DFT results

Q: What does r2SCAN on r2SCAN+rVV10 geometries give for a Ru atom (in a molecule with no bond to the surface; bonded to 10 C) of intact adsorbed (benzene)(1,3-cyclohexadiene)ruthenium on hydroxyl-covered (0001) face of alpha-Al<sub>2</sub>O<sub>3</sub> bearing 15.3 bridged OH groups per square nanometre (adsorbed at a surface density of 0.73 × 10¹⁴ per cm²)?
A: The Bader atomic charge q(Ru) in the electronic ground state is 0.57 e, the Bader charge on Ru in the core-hole state, including the charge of the hole is 0.30 e and the screening electrons gained by the adsorbate with the core hole (Bader count, which overstates charge transfer) is 0.06.

Q: What does r2SCAN on r2SCAN+rVV10 geometries give for a surface Ru atom (bonded to 9 Ru, and to W of the adsorbate; level with the adsorbate-free surface's top heavy atom) beside the adsorbed product of the step W(CO)6 → W(CO)5* + CO* on bare Ru(0001) slab (adsorbed at a surface density of 0.99 × 10¹⁴ per cm²) (remark: the product may have lower forms)?
A: The Bader atomic charge q(Ru) in the electronic ground state is -0.01 e and the Bader charge on Ru in the core-hole state, including the charge of the hole is -0.28 e.